Compound & Space group & Case & Functional & A(¹³C) principal value (smallest in magnitude) [MHz] & ¹³C hyperfine principal value A_2 (intermediate in magnitude) [MHz] & A(¹³C) principal value (largest in magnitude) [MHz] & Core-polarization correction to the ¹³C Fermi-contact hyperfine coupling [MHz] \\
\hline
4H-silicon carbide & P63mc, #186 & B_Si–B_Si complex, 4H polytype, charge -1, spin 1/2, on the hexagonal site of Si and the hexagonal site of Si, about C1 symmetry, nucleus: C with 1 B at 1.66 Å and 3 Si at 1.89 to 1.92 Å, 3.17 Å from the atom with the most spin & DFT-HSE06 & 5.72 & 6.32 & 15.2 & -2.88 \\